Crystal; Symmetry; Case; Theory; Remark; Result
Sc4PTe4; I4/m; -; r²SCAN; -; DOS near EF (about ±0.2 eV) 0.452 states/eV per atom
Pb2Ge3C; No. 8; -; vdW-DF3-opt2; -; DOS near EF (about ±0.2 eV) 0.155 states/eV per atom
Nb6Cr2Sn; Imm2; -1.5% biaxial strain in the (001) plane; LDA; -; DOS near EF (about ±0.2 eV) 1.038 states/eV per atom
Cr5Al2C3; R-3m; -; PBEsol; -; "DOS near EF (about ±0.2 eV) 0.912 states/eV per atom; spin polarization ratio near the Fermi energy 9.78 %; maximum local spin moment 0.582 Bohr magnetons"
Zr3NiGe2Si2; No. 25; keeping the Ti3NiGe2Si2 lattice; r²SCAN; -; DOS near EF (about ±0.2 eV) 0.343 states/eV per atom
BaYCu2Ge2; No. 164; -; r²SCAN; -; DOS near EF (about ±0.2 eV) 0.446 states/eV per atom
B2 RhAl; No. 221; -; PBEsol; -; "DOS near EF (about ±0.2 eV) 0.305 states/eV per atom; average Fermi velocity 5.302 10⁵ m/s"
AlB2; No. 191; uniaxially strained by +3% along [11-20], zero transverse strain; v2-sregTM; -; DOS near EF (about ±0.2 eV) 0.122 states/eV per atom
La2BiAs; P4/mmm; at 1.5 GPa; PBEsol; -; DOS near EF (about ±0.2 eV) 0.121 states/eV per atom
V3SnC; Cmcm; -; vdW-DF-C09; -; DOS near EF (about ±0.2 eV) 0.786 states/eV per atom
CoBiO; No. 166; -; PBEsol; -; "DOS near EF (about ±0.2 eV) 0.673 states/eV per atom; maximum local spin moment 2.078 Bohr magnetons"
Tl4Se5Te; I4/m; at 1 GPa; vdW-DF; -; DOS near EF (about ±0.2 eV) 0.533 states/eV per atom
Ti6Si2BC; C2/m; -; r2SCAN+rVV10; -; DOS near EF (about ±0.2 eV) 0.617 states/eV per atom
In3SiN; No. 63; -; PBEsol; -; DOS near EF (about ±0.2 eV) 0.394 states/eV per atom
AuVS2; No. 166; at 15 GPa; v2-sregTM; -; "DOS near EF (about ±0.2 eV) 0.399 states/eV per atom; average Fermi velocity 3.976 10⁵ m/s"
Na2Sc2As2O; No. 139; -; r²SCAN; -; DOS near EF (about ±0.2 eV) 0.066 states/eV per atom
HfTe; No. 129; (001) biaxial strain, ε = +1.2%; LDA (VWN); -; "DOS near EF (about ±0.2 eV) 0.626 states/eV per atom; average Fermi velocity 3.172 10⁵ m/s"
CuAl2-type Cr2B; -; (001) biaxial strain, ε = -2%; HSE06; -; "DOS near EF (about ±0.2 eV) 0.398 states/eV per atom; E_strain 14.43 meV atom⁻¹; average in-plane stress (tensile positive) -12.71 GPa"
RhPdIn2; No. 123; starting from P4/mmm structure 2; vdW-DF-cx; -; "DOS near EF (about ±0.2 eV) 0.515 states/eV per atom; average Fermi velocity 5.017 10⁵ m/s"
V2ReS6; Cm; on the lattice of Ta2ReS6; vdW-DF3-opt2; -; DOS near EF (about ±0.2 eV) 0.454 states/eV per atom
Co2Sn3; No. 164; -; LDA (VWN); -; DOS near EF (about ±0.2 eV) 0.552 states/eV per atom
MnGeS4; No. 12; -; r2SCAN+rVV10; -; "DOS near EF (about ±0.2 eV) 0.117 states/eV per atom; spin polarization ratio near the Fermi energy 11.07 %; modulus of rigidity (Hill average) 26.20 GPa; polycrystalline Young's modulus (Hill) 64.76 GPa; maximum local spin moment 3.062 Bohr magnetons; Hill-averaged Poisson ratio 0.236"
K2NaUF6; No. 225; -; PBEsol+U; doubtful; "DOS near EF (about ±0.2 eV) 0.879 states/eV per atom; spin polarization ratio near the Fermi energy 96.04 %"
Ti3Ni2Al; No. 123; -; TM; -; DOS near EF (about ±0.2 eV) 1.100 states/eV per atom
TaW6Ti; P4/mmm; -; rev-vdW-DF2; -; DOS near EF (about ±0.2 eV) 0.558 states/eV per atom
SrCaCo4O4; No. 97; -; r2SCAN+rVV10; -; "DOS near EF (about ±0.2 eV) 0.509 states/eV per atom; spin polarization ratio near the Fermi energy -93.01 %; maximum local spin moment 1.851 Bohr magnetons"
Ag4Ru5; No. 139; -; BLYP; -; DOS near EF (about ±0.2 eV) 0.880 states/eV per atom
Zr3NbTi2Ge4; No. 38; (100) biaxial strain, ε = +1.6%; PBEsol+SOC; -; DOS near EF (about ±0.2 eV) 0.832 states/eV per atom
Y2Pt4ZnGa3; No. 115; -; PBEsol+SOC; -; DOS near EF (about ±0.2 eV) 0.435 states/eV per atom
TaTi2S2Se4; No. 8; (001) biaxial strain, ε = -1%; HSEsol; -; DOS near EF (about ±0.2 eV) 0.324 states/eV per atom
YGe3; No. 63; at 2 GPa; r²SCAN; -; "DOS near EF (about ±0.2 eV) 0.282 states/eV per atom; modulus of rigidity (Hill average) 62.56 GPa; polycrystalline Young's modulus (Hill) 152.1 GPa; Hill-averaged Poisson ratio 0.216; longitudinal wave speed cL in a polycrystal 5.230 km/s; S-wave velocity of the polycrystalline material 3.148 km/s"
Pt2NiAg3; No. 12; -; r²SCAN; -; "DOS near EF (about ±0.2 eV) 0.564 states/eV per atom; modulus of rigidity (Hill average) 52.17 GPa; polycrystalline Young's modulus (Hill) 142.0 GPa; Hill-averaged Poisson ratio 0.361; longitudinal wave speed cL in a polycrystal 4.138 km/s; S-wave velocity of the polycrystalline material 1.931 km/s"